Task: estimate the Hartree-Fock result for Gd2S3-type Sc2O3 (space group Pnma) (remark: doubtful: it includes the strain energy of another functional's geometry).
Answer: relative energy E_rel (reference: Pbca structure) 200.9 meV atom⁻¹